r2SCAN with half a core hole run on reduced-density amorphous InGaZnO4 (ρ = 5.53 g cm⁻³), O atom (neighbours Ga at 1.84 Å (which has 4 O), In at 2.09 Å (5 O), In at 2.10 Å (4 O)), sample 3, generated by quenching, no defect introduced, smeared by 1 eV, energy axis anchored to the peak position measured for ZnO (remark: not checked against measurements; a learned potential made the glass) finished: maximum cross section σ_max of the sole O K-edge absorption peak = 1.46 Mb
LAK with a full core hole on r2SCAN geometries run on amorphous InGaZnO_x (In/Ga/Zn molar ratio 1/1/4), O atom (neighbours Ga at 1.90 Å (which has 4 O), Zn at 1.94 Å (4 O), Zn at 1.98 Å (3 O), Zn at 2.05 Å (3 O); 3.17 Å from the defect) at an O vacancy (charge 0; the missing O was bonded to 4 Zn; nearest metals Zn at 1.5 Å, Zn at 1.8 Å, Zn at 1.9 Å, Zn at 3.2 Å and Zn at 3.3 Å), broadened by 1 eV, energy scale aligned to the experimental peak of ZnO (remark: not checked against measurements; a learned potential made the glass) finished: σ_peak (O K-edge absorption, 1st of 4 peaks) = 1.04 Mb, maximum cross-section σ_max of O K-edge absorption peak 2 of 4 = 0.84 Mb, absolute height of the 3rd of 4 oxygen K-edge absorption peaks = 0.92 Mb, σ_peak (O K-edge, peak 4 of 4) = 0.39 Mb
r2SCAN with a full core hole run on amorphous In-Ga-Zn oxide (In:Ga:Zn = 5:1:3), O atom (neighbours Ga at 1.93 Å (which has 5 O), Zn at 2.04 Å (4 O), Zn at 2.08 Å (5 O), In at 2.21 Å (6 O)), defect-free, quenched sample 3, 1 eV broadening, energy scale calibrated to ZnO's measured peak (remark: not checked against measurements; a learned potential made the glass) finished: σ_peak (O K-edge absorption, 1st of 3 peaks) = 1.14 Mb, maximum cross-section σ_max of O K-edge absorption peak 2 of 3 = 0.62 Mb, absolute height of the 3rd of 3 oxygen K-edge absorption peaks = 0.81 Mb
r2SCAN with a full core hole run on amorphous In-Ga-Zn oxide (In:Ga:Zn = 4:1:1), mean spectrum of 8 random O atoms, defect-free, quenched sample 1, 1 eV broadening, energy scale calibrated to ZnO's measured peak (remark: not checked against measurements; a learned potential made the glass) finished: σ_peak (O K-edge absorption, 1st of 2 peaks) = 0.91 Mb, maximum cross-section σ_max of O K-edge absorption peak 2 of 2 = 0.73 Mb
r2SCAN with a full core hole run on amorphous In2O3 (a-In2O3), O atom (neighbours In at 1.99 Å (which has 5 O), In at 2.06 Å (6 O), In at 2.11 Å (6 O)), sample 3, generated by quenching, no defect introduced, smeared by 1 eV, energy axis anchored to the peak position measured for ZnO (remark: not checked against measurements; a learned potential made the glass) finished: σ_peak (O K-edge absorption, 1st of 3 peaks) = 0.96 Mb, maximum cross-section σ_max of O K-edge absorption peak 2 of 3 = 0.84 Mb, absolute height of the 3rd of 3 oxygen K-edge absorption peaks = 0.39 Mb
r2SCAN with half a core hole run on amorphous InGaZnO_x (In/Ga/Zn molar ratio 3/1/1), O atom (neighbours Ga at 1.87 Å (which has 4 O), Zn at 1.92 Å (4 O), In at 2.10 Å (5 O), Zn at 2.31 Å (4 O)), sample 3, generated by quenching, no defect introduced, smeared by 1 eV, energy axis anchored to the peak position measured for ZnO (remark: not checked against measurements; a learned potential made the glass) finished: σ_peak (O K-edge absorption, 1st of 3 peaks) = 1.27 Mb, maximum cross-section σ_max of O K-edge absorption peak 2 of 3 = 1.06 Mb, absolute height of the 3rd of 3 oxygen K-edge absorption peaks = 0.51 Mb
r2SCAN with a full core hole run on amorphous InGaZnO_x (In/Ga/Zn molar ratio 10/1/1), O atom (neighbours Ga at 1.86 Å (which has 4 O), In at 2.15 Å (6 O), In at 2.20 Å (6 O), In at 2.32 Å (7 O)), sample 1, generated by quenching, no defect introduced, smeared by 1 eV, energy axis anchored to the peak position measured for ZnO (remark: not checked against measurements; a learned potential made the glass) finished: σ_peak (O K-edge absorption, 1st of 2 peaks) = 1.01 Mb, maximum cross-section σ_max of O K-edge absorption peak 2 of 2 = 1.12 Mb
r2SCAN with half a core hole run on a-InGaO (In:Ga = 3:1), O atom (neighbours In at 2.07 Å (which has 6 O), In at 2.15 Å (6 O), In at 2.26 Å (6 O)), sample 2, generated by quenching, no defect introduced, smeared by 1 eV, energy axis anchored to the peak position measured for ZnO (remark: not checked against measurements; a learned potential made the glass) finished: σ_peak (O K-edge absorption, 1st of 3 peaks) = 1.02 Mb, maximum cross-section σ_max of O K-edge absorption peak 2 of 3 = 1.05 Mb, absolute height of the 3rd of 3 oxygen K-edge absorption peaks = 0.48 Mb
r2SCAN with half a core hole run on amorphous In-Ga-Zn oxide (In:Ga:Zn = 4:2:3), O atom (neighbours Zn at 1.86 Å (which has 4 O), Zn at 1.94 Å (4 O), In at 2.06 Å (4 O)), defect-free, quenched sample 3, 1 eV broadening, energy scale calibrated to ZnO's measured peak (remark: not checked against measurements; a learned potential made the glass) finished: σ_peak (O K-edge absorption, 1st of 3 peaks) = 0.76 Mb, maximum cross-section σ_max of O K-edge absorption peak 2 of 3 = 1.45 Mb, absolute height of the 3rd of 3 oxygen K-edge absorption peaks = 0.54 Mb
r2SCAN with half a core hole run on amorphous InGaZnO_x (In/Ga/Zn molar ratio 1/1/2), O atom (neighbours Ga at 1.80 Å (which has 4 O), Ga at 1.96 Å (6 O), In at 2.09 Å (5 O)), sample 2, generated by quenching, no defect introduced, smeared by 1 eV, energy axis anchored to the peak position measured for ZnO (remark: not checked against measurements; a learned potential made the glass) finished: σ_peak (O K-edge absorption, 1st of 4 peaks) = 1.03 Mb, maximum cross-section σ_max of O K-edge absorption peak 2 of 4 = 0.92 Mb, absolute height of the 3rd of 4 oxygen K-edge absorption peaks = 0.91 Mb, σ_peak (O K-edge, peak 4 of 4) = 0.57 Mb
r2SCAN with a full core hole run on a-InZnO (In:Zn = 1:1), O atom (neighbours Zn at 1.94 Å (which has 4 O), Zn at 2.06 Å (4 O), Zn at 2.16 Å (5 O), Zn at 2.19 Å (5 O), In at 2.36 Å (6 O)), sample 3, generated by quenching, no defect introduced, smeared by 1 eV, energy axis anchored to the peak position measured for ZnO (remark: not checked against measurements; a learned potential made the glass) finished: σ_peak (O K-edge absorption, 1st of 4 peaks) = 1.10 Mb, maximum cross-section σ_max of O K-edge absorption peak 2 of 4 = 0.73 Mb, absolute height of the 3rd of 4 oxygen K-edge absorption peaks = 0.39 Mb, σ_peak (O K-edge, peak 4 of 4) = 0.36 Mb
r2SCAN with half a core hole run on amorphous InGaZnO_x (In/Ga/Zn molar ratio 1/3/6), O atom (neighbours Zn at 1.83 Å (which has 3 O), Zn at 1.90 Å (4 O), Zn at 1.96 Å (4 O)), sample 1, generated by quenching, no defect introduced, smeared by 1 eV, energy axis anchored to the peak position measured for ZnO (remark: not checked against measurements; a learned potential made the glass) finished: σ_peak (O K-edge absorption, 1st of 3 peaks) = 1.04 Mb, maximum cross-section σ_max of O K-edge absorption peak 2 of 3 = 0.91 Mb, absolute height of the 3rd of 3 oxygen K-edge absorption peaks = 0.62 Mb
LAK with a full core hole on r2SCAN geometries run on amorphous InGaZnO_x (In/Ga/Zn molar ratio 3/1/2), O atom (neighbours Zn at 1.79 Å (which has 3 O), In at 2.06 Å (5 O), In at 2.06 Å (5 O); 3.19 Å from the defect) at an O vacancy (charge +2; the missing O was bonded to 2 In, 1 Ga and 1 Zn; nearest metals In at 2.1 Å, In at 2.3 Å, Ga at 2.4 Å, Zn at 2.9 Å and Ga at 3.3 Å), broadened by 1 eV, energy scale aligned to the experimental peak of ZnO (remark: not checked against measurements; a learned potential made the glass; includes a lasting rearrangement of the glass) finished: σ_peak (O K-edge absorption, 1st of 2 peaks) = 0.98 Mb, maximum cross-section σ_max of O K-edge absorption peak 2 of 2 = 0.66 Mb
LAK with a full core hole on r2SCAN geometries run on amorphous InGaZnO_x (In/Ga/Zn molar ratio 1/3/2), O atom (neighbours Ga at 1.86 Å (which has 4 O), Ga at 1.88 Å (4 O), Zn at 1.95 Å (4 O); 2.39 Å from the defect) at an O vacancy (charge 0; the missing O was bonded to 2 In, 1 Ga and 1 Zn; nearest metals In at 1.8 Å, In at 1.9 Å, Ga at 2.2 Å, Zn at 2.5 Å and Ga at 3.6 Å), broadened by 1 eV, energy scale aligned to the experimental peak of ZnO (remark: not checked against measurements; a learned potential made the glass) finished: σ_peak (O K-edge absorption, 1st of 3 peaks) = 1.17 Mb, maximum cross-section σ_max of O K-edge absorption peak 2 of 3 = 0.53 Mb, absolute height of the 3rd of 3 oxygen K-edge absorption peaks = 0.46 Mb
LAK with a full core hole on r2SCAN geometries run on amorphous InGaZnO_x (In/Ga/Zn molar ratio 1/2/1), O atom (of a hydroxyl; neighbours Zn at 1.92 Å (which has 4 O), Zn at 1.99 Å (5 O); H at 0.964 Å; 0.96 Å from the defect) at interstitial H (charge +1; as a hydroxyl; nearest metals Zn at 2.4 Å, Zn at 2.5 Å, Zn at 2.7 Å, Ga at 3.1 Å and Ga at 3.1 Å), broadened by 1 eV, energy scale aligned to the experimental peak of ZnO (remark: not checked against measurements; a learned potential made the glass) finished: σ_peak (O K-edge absorption, 1st of 2 peaks) = 1.18 Mb, maximum cross-section σ_max of O K-edge absorption peak 2 of 2 = 0.68 Mb
LAK with a full core hole on r2SCAN geometries run on amorphous InGaZnO_x (In/Ga/Zn molar ratio 2/1/2), O atom (neighbours Ga at 1.78 Å (which has 4 O), Ga at 1.85 Å (4 O), In at 2.16 Å (6 O); 2.92 Å from the defect) at an O vacancy (charge +2; the missing O was bonded to 1 In and 2 Ga; nearest metals Ga at 2.6 Å, In at 2.7 Å, Ga at 2.8 Å, Zn at 3.3 Å and Ga at 3.3 Å), broadened by 1 eV, energy scale aligned to the experimental peak of ZnO (remark: not checked against measurements; a learned potential made the glass) finished: σ_peak (O K-edge absorption, 1st of 2 peaks) = 0.80 Mb, maximum cross-section σ_max of O K-edge absorption peak 2 of 2 = 0.98 Mb